Calculated properties

Within HSE06+SOC, an I_Br center in Cs₂SnBr₂Cl₄ (#139) (1-in-8 replacement) is found to have a calculated occupied-unoccupied gap of 2.743 eV. Within DFT (PBEsol), Ir₂Pt₂Ni₃ (#12) is found to have a DOS within ~0.4 eV of E_F of 1.507 states/eV per atom, a spin polarisation near the Fermi level of -11.29 % and a maximum local spin moment of 0.495 μB. YScIr(101̄0) surface (#189) (18.3 Å thick film) was studied in r2SCAN+SOC, where its calculated band gap equals 0.0 eV. A Zr_La center (8-fold site) in SrMg₄La₅ (#123) (1-in-20 replacement) was studied in HSE06 hybrid DFT, where its DOS within ~0.4 eV of E_F equals 0.895 states/eV per atom. A neutral Te vacancy (site 2 of 3) in a sheet of Mo2SeTe3 (36-atom cell) was studied in HSE12, where its DOS within ~0.4 eV of E_F equals 0.117 states/eV per atom. Zr₃Pd₄SbPAs₂ (#42) was studied in r2SCAN meta-GGA, where its average volume per atom equals 21 Å³/atom. A neutral Zn vacancy in TlZnCl3 (C2/m) (30-atom cell) was studied in DFT-LDA, where its calculated largest eigenvalue gap in the neighborhood of the Fermi level equals 3.082 eV and its calculated occupied-unoccupied gap equals 0.085 eV. Within AM05, FeCoPd₂As₂ (#115) is found to have a DOS within ~0.4 eV of E_F of 0.923 states/eV per atom, a spin polarisation near the Fermi level of -37.89 % and a maximum local spin moment of 0.877 μB. Within r2SCAN meta-GGA, RhCuZn₆ (#25) is found to have a DOS within ~0.4 eV of E_F of 0.282 states/eV per atom. TiSiC₂(112̄0) surface (#156) (6.5 Å thick film) was studied in HSE06 hybrid DFT, where its EA equals 3.0 eV. Y₂GeCl₂ (#164) was studied in rVV10 (remark: without LO-TO splitting), where its highest Γ-point phonon frequency equals 239 cm-1. Within optPBE-vdW, LaTi₇Ni₄ (#119) (middle dopant–dopant configuration) is found to have a DOS within ~0.4 eV of E_F of 1.444 states/eV per atom.